Computed values

intermetallic In5Sn [C2/m, No. 12], +1.5% biaxial strain in the (010) plane / DFT-PBE / average DOS within approximately ±0.2 eV of the Fermi level 0.501 states/eV per atom / strain energy 0.819 meV/atom / average of the two in-plane principal stresses (tension taken as positive) 0.223 GPa
hafnium titanium vanadium oxide (Hf2TiVO8) [P2, No. 3] / DFT-PBEsol / minimum first-shell coordination distance d_min of Hf 2.033 Å / maximum first-shell bond length around hafnium 2.092 Å
In3AlP3As [R3m] / B3LYP / calculated minimum direct band gap 1.792 eV
ReGe2 [C2/m] / DFT-PBEsol / cell parameter a 9.066 Å / lattice parameter b 3.169 Å / c-axis lattice parameter 7.493 Å / crystallographic density Dx 11.58 g/cm3 / mean nearest-neighbour (NN) spacing 2.533 Å / conventional unit-cell parameter β 118.0 deg
intermetallic PtNiAl3 [P3m1, No. 156], -1.6% uniaxial strain along [1-100] / DFT-PBE / average DOS within approximately ±0.2 eV of the Fermi level 0.215 states/eV per atom / strain energy 2.252 meV/atom / axial stress under uniaxial loading (tensile positive) -3.032 GPa
TaNbCN [P3m1, No. 156], -1.2% biaxial strain in the (11-20) plane / PET-OMat-S (machine-learned potential) / cell volume per atom 14 A^3/atom
GeSi7 [P-4m2, No. 115], -1% biaxial strain in the (001) plane / Tersoff (force field) / strain energy 1.819 meV/atom / average of the two in-plane principal stresses (tension taken as positive) -1.444 GPa
titanium tungsten vanadium carbide (TiWVC2) [R3m, No. 160] / LAK / calculated E_gap 0.0 eV
magnesium cadmium zinc oxide (Mg3CdZn4O8) [Pm, No. 6], -1% uniaxial strain along [001] / r2SCANh / calculated minimum direct band gap 2.229 eV
intermetallic CuZr [Cm, No. 8] / MEAM (force field) / cell volume per atom 17 A^3/atom
Cu2In2S3Se [C2, No. 5] / DFT-PBEsol / cell parameter a 12.49 Å / lattice parameter b 5.553 Å / c-axis lattice parameter 5.550 Å / crystallographic density Dx 5.120 g/cm3 / mean nearest-neighbour (NN) spacing 2.347 Å / conventional unit-cell parameter β 116.3 deg
Cu [Fm-3m] / AM05 / average DOS within approximately ±0.2 eV of the Fermi level 0.309 states/eV per atom / mean carrier speed at the Fermi energy 10.71 10⁵ m/s
silver mercury silicide (Ag2HgSi) [F-43m, No. 216] / PET-MAD-S 1.6 (machine-learned potential) (remark: without LO-TO splitting) / highest phonon wavenumber at q = 0 (without LO–TO splitting) 103 cm⁻¹
MnP-type nickel monosilicide, +3% biaxial strain in the (001) plane, other dimensions held / PET-OMat-S (machine-learned potential) / strain energy 23.92 meV/atom / average of the two in-plane principal stresses (tension taken as positive) 9.801 GPa
sodium iodide (NaI) [Cmmm, No. 65] / LDA (VWN) (remark: doubtful: it includes the strain energy of another functional's geometry) / ΔE relative to the B1 phase 133.1 meV/atom
indium gallium nitride (InGa3N4) [P3m1, No. 156] / DFT-r2SCAN / B0 176 GPa